DFT results

Task: estimate the HSE06-D3(BJ)//r²SCAN+rVV10 with a ωB97M-V cluster correction result for the etch step (*O)SiF3 + HF(g) + H2O(g) → *OH + H2O(g) + SiF4(g) (HF breaking the last Si-O back bond, with H2O as the proton's relay) on α-cristobalite SiO2(101) surface with 4.9 single silanols/nm² (A_cell = 1.63 nm²) (remark: not checked against measurements).
Answer: energy of co-adsorption of both molecules prior to reaction (exothermic negative) -1.24 eV, reaction energy from separated reactants to separated products 0.08 eV, reaction energy from separated reactants to adsorbed products -1.04 eV and E_des (both gaseous products together) 1.12 eV

Task: estimate the r2SCAN meta-GGA result for Au substituting for Pb in tetragonal PTO (space group P4mm).
Answer: Bader charge on Au for defect charge state q = +1 1.12 e and Bader charge on Au for defect charge state q = -1 0.56 e